Calculations on Co substituting for Mo at the (114)[1-10] symmetric tilt grain boundary in C11b MoSi2 (substituting for Mo 2.6 Å from the boundary plane, one solute atom per 0.81 nm²) with DFT (r2SCAN) (remark: not checked against measurements) yield a segregation energy from a substitutional site in bulk MoSi2 (negative if bound) of -0.46 eV.

With DFT (PBEsol), we obtain for C substituting for Si at the coincidence interface of tetragonal MoSi2(110) with TiN(001) (one solute atom per 1.06 nm², matched at 6:12 surface cells, rotated by 1.7°, TiN strained by 2.7% and -3.8%) (remark: not checked against measurements; an idealized interface, with no sites tried inside the TiN) a segregation energy from a substitutional site in bulk MoSi2 (negative if bound) (most stable site) of -1.98 eV.

Calculations on Sb substituting for Si at the coincidence interface of tetragonal MoSi2(110) with Ta-terminated WC-type TaN(0001) (one solute atom per 0.71 nm², matched at 4:9 surface cells, rotated by 0.1°, TaN strained by 2.8% and 2.5%) with RPBE (remark: not checked against measurements; an idealized interface, with no sites tried inside the TaN) yield a segregation energy from a substitutional site in bulk MoSi2 (negative if bound) (most stable site) of -0.25 eV.

With RPBE, we obtain for Al substituting for Si at the coincidence interface of tetragonal MoSi2(110) with Ti(0001) (one solute atom per 0.71 nm², matched at 4:9 surface cells, rotated by 0.1°, Ti strained by 2.8% and 2.5%) (remark: not checked against measurements; an idealized interface, with no sites tried inside the Ti; a lower structure may exist) a segregation energy from a substitutional site in bulk MoSi2 (negative if bound) (most stable site) of 0.24 eV.

With DFT (r2SCAN), we obtain for manganese substituted on an Mo site at the coincidence interface of tetragonal MoSi2(110) with Si-terminated 3C-polytype SiC(111) (solute replacing Mo, d = 1.3 Å from the interface plane, solute density 1/0.71 nm⁻², coincidence cell 4:9, twist 0.1°, ε(SiC) = -2%, -2.3%) (remark: not checked against measurements; an idealized interface, with no sites tried inside the SiC) a segregation energy from a substitutional site in bulk MoSi2 (negative if bound) of -0.82 eV.

Calculations on Mn-on-Mo substitution at the tetragonal-MoSi2(110)/α-quartz-SiO2(0001) coincidence interface, O-terminated on the SiO2 side (solute occupying the most compressed Mo site, one per 1.59 nm², surface cells matched 9:7, rotated by 19°, SiO2 strained 4.4% and 4%) with DFT (r2SCAN) (remark: not checked against measurements; an idealized interface, with no sites tried inside the SiO2; the partner has distorted) yield a segregation energy from a substitutional site in bulk MoSi2 (negative if bound) of -1.04 eV.